DFT results

Within r²SCAN, IrK3Na2O6 (C2/m) is found to have an Ir magnetic moment of 0.80 Bohr magnetons.

Within r2SCAN+U, CMnO3 (P2/c) is found to have a Neel temperature of 26 K, a TMF of 34 K, a Weiss constant θ of -28 K, a magnon energy bandwidth of 4.4 meV, a largest spin-wave velocity of 1.8 km/s and a min. magnon speed of 0.97 km/s. Experimentally, CMnO3 (R-3c) has a Curie-Weiss temperature of -64.5 K. Experimentally, CMnO3 (calcite, R-3c) has a Néel temperature of 32 K (approximate).

SrMgAu2Zn (I-4m2) was studied in r²SCAN, where its CIELAB lightness L* equals 85, its a* value equals 1, its b* (CIELAB color) equals -2 and its C* value in CIELAB color space equals 2.

BaBr5Y (C2/c) was studied in r2SCAN+rVV10 shifted to the HSE06 gap, where its direct absorption onset at α = 1 μm⁻¹ equals 4.73 eV, its calculated energy difference ΔE (absorption onset minus band gap) equals 0.13 eV, its direct absorption onset at α = 10 μm⁻¹ equals 4.86 eV, its linear absorption coefficient (direct transitions, 589 nm) equals 0.00 per μm and its ideal PCE at 0.5 μm absorber thickness (direct transitions only) equals 0.0 %.

Within r²SCAN, Fe3Pd4Rh (Pmma) is found to have an E_form of -0.10 eV/atom.

Within r²SCAN, Ca2RuSi2 (C2/m) is found to have an average volume per atom of 20.8 Å^3/atom.

Within r²SCAN, Au2GaInSr (I-4m2) is found to have a bulk modulus of 70 GPa.

Within r²SCAN, CaCoLa2Sn (P4/mmm) is found to have an ε2^inter(0.5 eV) of 27, an ε2^inter(0.75 eV) of 47, an ε2^inter(1 eV) of 42, an ε2^inter(1.25 eV) of 25, an ε2^inter(1.5 eV) of 20 and an ε2^inter(2 eV) of 13.

Within r²SCAN, Bi3In3Y10 (P-62m) is found to have an E_form of -0.74 eV/atom.

Within r2SCAN + SOC, LuO6Ra2Sb (Fm-3m) is found to have a valence-band spin splitting of 0.00 meV, a valence-band spin-splitting constant of 0.00 eV Å, a CB spin splitting of 0.00 meV and a spin-splitting coefficient αCB of 0.00 eV Å.

FeIrNbZn (F-43m) was studied in r²SCAN, where its crystal density equals 11.7 g/cc.

Within r²SCAN, CrB-type ScSi (Cmcm) is found to have a 3d-projected local density of states at the Fermi level per eV per scandium atom of 0.74 and a 3p-projected local density of states at the Fermi level per eV per silicon atom of 0.15.

Cu2PdSiS4 (I-42m) was studied in r²SCAN, where its 3d-projected local density of states at the Fermi level per eV per copper atom equals 0.36, its 4d-projected local density of states at the Fermi level per eV per palladium atom equals 0.93, its 3p-projected local density of states at the Fermi level per eV per silicon atom equals 0.038 and its 3p-projected local density of states at the Fermi level per eV per sulfur atom equals 0.41.

Within r2SCAN+U+rVV10, F12NiRh2 (P-1) is found to have an electron effective mass parallel to the layers of 32 m₀, an electron effective mass mn* (density of states) of 25 m₀, an effective density of states at the conduction band edge at 300 K of 3.1e+21 cm⁻³, a separation between the lowest conduction band and the next one of the same spin of 0.00 eV, a hole effective mass of 31 m₀ and an in-plane effective mass of holes of 27 m₀.

Within r²SCAN, GeRuS (Pmn21) is found to have an energy spacing of the two uppermost valence bands of 0.00 eV.

Within r²SCAN, GaRu4Y5 (P4/mmm) is found to have a density of states at the Fermi level of 0.57 per eV per atom.